DFT results

[HSE06 ΔSCF on r2SCAN geometries] amorphous gallium zinc oxide with an atomic Ga:Zn ratio of 1:1, Ga atom (neighbours O at 1.80, 1.82, 1.85 and 1.98 Å; nearest metal Ga at 2.72 Å; 2.71 Å from the defect) at an O vacancy (charge +2; the missing O was bonded to 2 Ga and 1 Zn; nearest metals Ga at 2.7 Å, Ga at 3.2 Å, Ga at 3.3 Å, Zn at 3.4 Å and Ga at 3.5 Å) (remark: not checked against measurements; a learned potential made the glass; includes a lasting rearrangement of the glass; without the cell's charged background, about 0.2 eV higher per unit of positive charge): Ga 2p core-level binding energy shift relative to the Ga average in the defect-free film = 0.61 eV